Computed values

With r2SCAN meta-GGA, we obtain for the (011) LaMoO$_4$ surface (space group P2$_1$/c) a surface energy of 0.5 J/m^2.
Calculations on ordered ZnTe$_{0.5}$Se$_{0.5}$ (space group P-4m2) with AMSET without the carriers' screening of phonons (r2SCAN's bands fitted to HSE06's, with spin-orbit coupling) yield a relative contribution of polar optical phonons to electron scattering in the pure crystal at 900 K of 96 %, a best-to-worst-axis S²σ ratio at 900 K from AMSET, at the electron concentration that maximizes the best-axis S²σ of 1.0, a peak n-type thermoelectric power factor S²σ at 900 K along the most favorable axis, from AMSET of 5.9 μW/(cm K²), an AMSET n-type conductivity at 900 K for n = 10¹⁹ cm⁻³ of 126 S/cm and an AMSET-calculated mobility at 900 K for an electron concentration of 10¹⁹ cm⁻³ of 79 cm²/(V s).